tetragonal CdGe₂MgP₄ [I4̄, no. 82] by HSE06 (remark: doubtful: it includes the strain energy of another functional's geometry) -> energy of mixing from MgGeP2 and CdGeP2 in the I-42d structure -2.584 meV/atom